monoclinic LaY2Lu3O9 in Cm, neutral point defect V_Lu (site 2 of 3), calculated in a cell of 30 atoms / TASK / net spin magnetic moment per cell: 3 μ_B / maximum atom-resolved spin moment: 0.709 μ_B
monoclinic AlB2N3 in Pm, neutral point defect V_N (site 2 of 6), calculated in a cell of 48 atoms / MGGAC / net spin magnetic moment per cell: 0.995 μ_B / maximum atom-resolved spin moment: 0.182 μ_B